First-principles data

rev-vdW-DF2//r2SCAN+rVV10 gives the reaction 1/2 H2(g) → H(surface) on Si(110):H with one H on every top-layer Si atom, plus 4.8 adsorbed H per nm² (lateral cell area of 1.25 nm²) (remark: r2SCAN+rVV10 missed its lab check on metals; a rebuilt layer, which a real surface needn't reach) an average ΔE of reaction over the coverage range from zero to the present coverage of 0.08 eV and a mean energy change of the reaction on going from 3.2 nm⁻² to this coverage of 0.04 eV.